Calculated properties

NaSn2I3Br2 (Cmcm) by DD-RSH-CAM with spin-orbit coupling -> calculated band gap 2.26 eV
Cs10AgBiCu4Nb4Te20 (C2) by DFT-r2SCAN -> calculated band gap 0.27 eV
Na2SrGeSb2(PO4)6 (C2/c) by DFT-HSE06 -> calculated band gap 5.12 eV
Cu2Li2SiTe3Se (Pnma) by DFT-r2SCAN -> calculated band gap 1.01 eV